DFT results

Ba1 Cu1 Sc1 Te3 [P21/m, monoclinic], (010) slab, 8.5 Å thick by HISS+SOC (remark: doubtful: it includes the strain energy of another functional's geometry) -> surface energy γ 0.46 J/m²
Mo11 Ti1 [Cmmm, orthorhombic], (010) slab, 19.9 Å thick by vdW-DF3-opt1 (remark: doubtful: it includes the strain energy of another functional's geometry) -> surface energy γ 3.12 J/m²
Au1 Co2 Zr2 [P4/mbm, tetragonal], (100) slab, 3.4 Å thick by DFT-HSE06 -> net spin moment 0.22 μ_B/atom
ilmenite-type ZnSnO3 [R-3, rhombohedral], (10-11) slab, 17.5 Å thick by DFT-PBEsol -> E_vac − E_VBM 6.79 eV
ZrTi3Te8, Bi substituting for Te (next to 3 Ti) in a sheet, 1 in 24 by r²SCAN+rVV10 (remark: doubtful) -> E_vac − EF 5.18 eV
VAu3 [P4/nmm] by DFT-HSE06 (remark: doubtful: it includes the strain energy of another functional's geometry) -> E_f 0.03 eV per atom
Ag2 Ca4 Ga1 In1 [R-3m, rhombohedral], (11-20) slab, 13.0 Å thick by r²SCAN+SOC (remark: doubtful: it includes the strain energy of another functional's geometry) -> surface energy γ 0.70 J/m²
Ag2 La5 Sn1 [I4/mcm, tetragonal], neutral V(Sn) defect, 32-atom cell, chemical potentials of the pure elements by PET-OMAD-S (machine-learned potential) -> formation energy 2.83 eV
Ni1 O4 W1 [P2/c, monoclinic], Ce(W) defect, 1 out of 4 by DFT-r2SCAN (remark: not the ground state) -> total spin magnetic moment of the cell 6 μ_B, max. atomic spin moment ms 1.538 μ_B
Pt1 Ru2 Sc3 [P-3m1, trigonal], neutral V(Pt) defect, 36-atom host supercell by r²SCAN-L -> average DOS within approximately ±0.4 eV of the Fermi level 0.507 states/eV per atom
Al1 Co1 Hf1 Ru1 [F-43m, cubic], (110) slab, 8.6 Å thick by MS-PBEl -> average DOS within approximately ±0.2 eV of the Fermi level 0.552 states/eV per atom
Mg2SnGeN4 [Pc], neutral N vacancy (site 2 of 4), 32-atom cell by DFT-PBEsol -> calculated largest energy gap near the Fermi level 1.328 eV, calculated energy separation between the highest filled and lowest empty states 0.000 eV
Ga2 Pd3 Sn1 Sr3 [Amm2, orthorhombic] by mBEEF (remark: doubtful: the cells may differ in a second way, such as a distortion that only some of them made, so their differences needn't come from the stated change) -> average DOS within approximately ±0.4 eV of the Fermi level 0.441 states/eV per atom
As4 In2 Sr3 [C2/m, monoclinic] by DFT-r2SCAN -> electron effective mass m* 0.35 m₀
Cd4 Hg2 Se5 Te1 [P3m1, trigonal], neutral V(Hg) defect (site 1 of 2), 48-atom host supercell by DFT-r2SCAN -> average displacement of first-nearest-neighbor atoms away from the defect site -0.218 angstrom, maximum atomic displacement in the host lattice 0.303 angstrom
F6 Mg1 Sn1 [R-3, rhombohedral], Si(Sn) defect, 1 out of 4 by DSH -> calculated largest energy gap near the Fermi level 11.95 eV, calculated energy separation between the highest filled and lowest empty states 11.95 eV
As6 Ca3 Hf2 Y1 [C2/m, monoclinic], (010) slab, 5.9 Å thick by HSEsol -> average DOS within approximately ±0.2 eV of the Fermi level 0.285 states/eV per atom
Ag1 O6 Ru1 Sr2 [R3, rhombohedral], Ba(Sr) defect (6-fold site), 1 out of 8 by DFT-HSE06 -> calculated largest energy gap near the Fermi level 0.891 eV, calculated energy separation between the highest filled and lowest empty states 0.891 eV, total spin magnetic moment of the cell 4 μ_B, max. atomic spin moment ms 1.564 μ_B
Cu1 Hf1 Sn1 [P31m, trigonal], Li(Cu) defect, 1 out of 9 by DFT-HSE06 -> energy of substitution -0.38 eV
Ca1 Ni1 O3 [I4/mcm, tetragonal], (100) slab, 5.0 Å thick by DFT-r2SCAN -> calculated band gap 0.00 eV
Cl3 Cu1 Rb1 [C2/c, monoclinic], neutral V(Rb) defect, 40-atom cell, chemical potentials of the pure elements by DFT-HSE06 (remark: doubtful: it includes the strain energy of another functional's geometry) -> formation energy 5.57 eV
Ge1 Rh2 Zn1 [P4/mmm, tetragonal], (110) slab, 8.5 Å thick by HSEsol (remark: doubtful: it includes the strain energy of another functional's geometry) -> surface energy γ 1.49 J/m²
Ta2Mo2S3Se5 [Cm] by r²SCAN+D3(BJ) -> cell parameter a 26.02 angstrom, b 3.329 angstrom, lattice parameter c 5.779 angstrom, ρ_calc 7.099 g/cm³, avg. NN distance rNN 2.481 angstrom, lattice angle β of the conventional cell 102.5 deg
Ag2 Ge1 Te3 [Cc, monoclinic] by DFT-r2SCAN -> cell parameter a 7.615 angstrom, b 13.54 angstrom, lattice parameter c 7.635 angstrom, ρ_calc 5.936 g/cm³, avg. NN distance rNN 2.658 angstrom, lattice angle β of the conventional cell 107.5 deg
In6 O12 Re1 [R-3, rhombohedral], neutral H(i) defect, 38-atom host supercell by revM06 -> calculated energy separation between the highest filled and lowest empty states 3.687 eV, total spin magnetic moment of the cell 3 μ_B, max. atomic spin moment ms 1.870 μ_B
RuSn2 [I4/mcm], W substituting for Sn, 1 in 16 by PET-OMat-S (machine-learned potential) -> energy of substitution 1.80 eV
Ca5 Hf1 O8 Sr1 [Immm, orthorhombic] by DFT-HSE06 -> calculated band gap 5.54 eV
Fe3 Mn1 Ni3 Pt1 [P4mm, tetragonal] by WC -> average DOS within approximately ±0.2 eV of the Fermi level 0.769 states/eV per atom, spin polarization near the Fermi level -54.01 %, max. atomic spin moment ms 3.453 μ_B
y-Y2Si2O7, Sc(Y) defect, 1 out of 8 by DFT-HSE06 -> cell parameter a 5.029 angstrom, b 8.009 angstrom, lattice parameter c 7.312 angstrom, mean dopant-site bond length (CN = 7) 2.265 angstrom, ΔV_atom/V_atom -1.725 %
AlB2-type CrB2 [P6/mmm, hexagonal], (10-11) slab, 9.6 Å thick by DFT-HSE06 (remark: doubtful: the run may have ended in a false, metastable or unconverged electronic or spin state) -> net spin moment 0.41 μ_B/atom
Pd2 Sn1 Ti1 [I4/mmm, tetragonal], (100) slab, 4.3 Å thick by DFT-r2SCAN -> E_vac − EF 4.38 eV
NiAsS [P213], neutral S-on-Ni antisite, 24-atom cell, from the pure elements by DFT-r2SCAN -> formation energy 2.38 eV